DFT results

Formula, Space group, Method, Remark, Result
MnPt2Sn4, "R-3m, rhombohedral", PET-OMat-S (machine-learned potential), -, elastic constant C44 36.84 GPa; Poisson's ratio (Hill average) 0.339; longitudinal speed of sound in a polycrystal 3.423 km/s; transverse speed of sound in a polycrystal 1.688 km/s; elastic Debye temperature 201.5 K
Zr3Pd2NiAl3, "P-62m, hexagonal", MACE-MPA-0 (machine-learned potential), doubtful: it relaxed to a cell whose proportions differ from the given one's by over 8%, elastic constant C44 65.24 GPa; highest zone-centre vibration of the computed cell 295.6 cm⁻¹; Poisson's ratio (Hill average) 0.363; longitudinal speed of sound in a polycrystal 5.128 km/s; transverse speed of sound in a polycrystal 2.381 km/s; elastic Debye temperature 308.8 K
Au4Ag4Sn, "I4/mmm, tetragonal", PET-OMat-S (machine-learned potential), -, elastic constant C44 27.05 GPa; Poisson's ratio (Hill average) 0.427; longitudinal speed of sound in a polycrystal 2.954 km/s; transverse speed of sound in a polycrystal 1.057 km/s; elastic Debye temperature 135.1 K
CoPtNi3Al3, "P4mm, tetragonal", PET-OMat-S (machine-learned potential), -, elastic constant C44 123.1 GPa; Poisson's ratio (Hill average) 0.341; longitudinal speed of sound in a polycrystal 5.474 km/s; transverse speed of sound in a polycrystal 2.687 km/s; elastic Debye temperature 390.4 K
CsLiHgF6, "P312, trigonal", PET-MAD-S 1.6 (machine-learned potential), -, elastic constant C44 10.43 GPa; Poisson's ratio (Hill average) 0.358; longitudinal speed of sound in a polycrystal 2.869 km/s; transverse speed of sound in a polycrystal 1.349 km/s; elastic Debye temperature 170.5 K
Ti3Co2Au3, "P-62m, hexagonal", PET-OMat-S (machine-learned potential), -, elastic constant C44 50.86 GPa; Poisson's ratio (Hill average) 0.331; longitudinal speed of sound in a polycrystal 4.491 km/s; transverse speed of sound in a polycrystal 2.255 km/s; elastic Debye temperature 303.9 K
InB2P2As, "P3m1, trigonal", PET-OMAD-S (machine-learned potential), -, elastic constant C44 51.50 GPa; Poisson's ratio (Hill average) 0.278; Vickers hardness (empirical estimate) 7.829 GPa; longitudinal speed of sound in a polycrystal 5.999 km/s; transverse speed of sound in a polycrystal 3.328 km/s; elastic Debye temperature 436.5 K
PdNiAuIn2, "P3m1, trigonal", MACE-MPA-0 (machine-learned potential), -, elastic constant C44 21.51 GPa; Poisson's ratio (Hill average) 0.364; longitudinal speed of sound in a polycrystal 3.479 km/s; transverse speed of sound in a polycrystal 1.607 km/s; elastic Debye temperature 202.5 K
CaAuAs, "P-6m2, hexagonal", MACE-MPA-0 (machine-learned potential), -, elastic constant C44 17.84 GPa; Poisson's ratio (Hill average) 0.306; longitudinal speed of sound in a polycrystal 3.437 km/s; transverse speed of sound in a polycrystal 1.816 km/s; elastic Debye temperature 212.4 K
Y3Cu2Al, "P4/mmm, tetragonal", SevenNet-0 (machine-learned potential), -, elastic constant C44 25.03 GPa; Poisson's ratio (Hill average) 0.354; longitudinal speed of sound in a polycrystal 4.381 km/s; transverse speed of sound in a polycrystal 2.085 km/s; elastic Debye temperature 249.0 K
Mn2Fe5Co, "R3m, rhombohedral", PET-OMat-S (machine-learned potential), -, elastic constant C44 80.46 GPa; Poisson's ratio (Hill average) 0.136; longitudinal speed of sound in a polycrystal 5.000 km/s; transverse speed of sound in a polycrystal 3.245 km/s; elastic Debye temperature 485.5 K
ZrPt4Hg4, "I4/mmm, tetragonal", MACE-MPA-0 (machine-learned potential), -, elastic constant C44 15.16 GPa; highest zone-centre vibration of the computed cell 166.6 cm⁻¹; Poisson's ratio (Hill average) 0.433; longitudinal speed of sound in a polycrystal 3.147 km/s; transverse speed of sound in a polycrystal 1.079 km/s; elastic Debye temperature 138.3 K
La8As5P, "I-4, tetragonal", MACE-MPA-0 (machine-learned potential), -, elastic constant C44 25.41 GPa; Poisson's ratio (Hill average) 0.249
Zn3V2O8, "R-3m, rhombohedral", HSE06, -, elastic constant C44 51.97 GPa; Poisson's ratio (Hill average) 0.327; longitudinal speed of sound in a polycrystal 6.379 km/s; transverse speed of sound in a polycrystal 3.235 km/s; elastic Debye temperature 483.2 K
AgInSn, R3m, MACE-MPA-0 (machine-learned potential), -, elastic constant C44 8.28 GPa; Poisson's ratio (Hill average) 0.431; longitudinal speed of sound in a polycrystal 2.696 km/s; transverse speed of sound in a polycrystal 0.938 km/s; elastic Debye temperature 110.1 K
WPt4, "I4/m, tetragonal", PET-MAD-S 1.6 (machine-learned potential), -, elastic constant C44 132.8 GPa; Poisson's ratio (Hill average) 0.313; longitudinal speed of sound in a polycrystal 4.391 km/s; transverse speed of sound in a polycrystal 2.293 km/s; elastic Debye temperature 308.0 K
MoCo3Si5, "P3m1, trigonal", MACE-MPA-0 (machine-learned potential), -, elastic constant C44 62.53 GPa; Poisson's ratio (Hill average) 0.335; longitudinal speed of sound in a polycrystal 6.962 km/s; transverse speed of sound in a polycrystal 3.466 km/s; elastic Debye temperature 485.7 K
CsTlO2, C2/m, PBEsol, -, elastic constant C44 24.54 GPa; Poisson's ratio (Hill average) 0.352; longitudinal speed of sound in a polycrystal 3.652 km/s; transverse speed of sound in a polycrystal 1.744 km/s; elastic Debye temperature 222.8 K
LiNbO3-type ZnSnO3, "R3c, rhombohedral", rigid-ion Morse (force field), -, elastic constant C44 97.84 GPa; Poisson's ratio (Hill average) 0.270; longitudinal speed of sound in a polycrystal 6.665 km/s; transverse speed of sound in a polycrystal 3.741 km/s; elastic Debye temperature 556.9 K
Y3AsS2, "P-3m1, trigonal", PET-OMAD-S (machine-learned potential), -, elastic constant C44 72.41 GPa; Poisson's ratio (Hill average) 0.283; longitudinal speed of sound in a polycrystal 5.347 km/s; transverse speed of sound in a polycrystal 2.940 km/s; elastic Debye temperature 351.4 K
Ag3Cu2, "R-3m, rhombohedral", PET-OMat-S (machine-learned potential), -, elastic constant C44 26.24 GPa; Poisson's ratio (Hill average) 0.370; longitudinal speed of sound in a polycrystal 3.833 km/s; transverse speed of sound in a polycrystal 1.740 km/s; elastic Debye temperature 233.9 K
Ga2AlNAs2, "P3m1, trigonal", MACE-MPA-0 (machine-learned potential), -, elastic constant C44 28.49 GPa; Poisson's ratio (Hill average) 0.362; Vickers hardness (empirical estimate) 3.294 GPa
MnCo3, R-3m, MACE-MPA-0 (machine-learned potential), -, elastic constant C44 65.06 GPa; Poisson's ratio (Hill average) 0.249; longitudinal speed of sound in a polycrystal 5.103 km/s; transverse speed of sound in a polycrystal 2.948 km/s; elastic Debye temperature 435.8 K
Ta4WMo, "P4/mmm, tetragonal", EAM (force field), -, elastic constant C44 99.44 GPa; Poisson's ratio (Hill average) 0.327; longitudinal speed of sound in a polycrystal 4.490 km/s; transverse speed of sound in a polycrystal 2.276 km/s; elastic Debye temperature 294.6 K